According to PET-OMAD-S (machine-learned potential), AuCa₂NSr (P4/mmm) has an enthalpy of formation of -0.7 eV/atom.